gaseous InMe2(OH2), name: aquadimethylindium / ωB97M-V//ωB97X-D3(BJ) / root-mean-square radius of the extra electron's orbital in the fragmented anion: 2.3 Å
gaseous InMe2(PH3), name: dimethyl(phosphine)indium / ωB97M-V//ωB97X-D3(BJ) / root-mean-square radius of the extra electron's orbital in the fragmented anion: 2.3 Å
gaseous RuCl2(CO)4, name: tetracarbonyldichlororuthenium / ωB97M-V//ωB97X-D3(BJ) / root-mean-square radius of the extra electron's orbital in the fragmented anion: 1.8 Å